{"compound": "zinc monosulfide (ZnS)", "space_group": "Cm", "system": "rhenium at the zinc position (ReZn) (site 3 of 5), sublattice concentration 1/15", "method": "TASK", "remark": "doubtful: a missing or small moment may come from starting with too little spin, or none", "calculated largest gap near EF [eV]": 1.223, "calculated energy of the lowest unoccupied state relative to the highest occupied state [eV]": 0.000, "lab value": "undoped ZnS (β, F-43m): band gap 3.54 eV (300 K)"}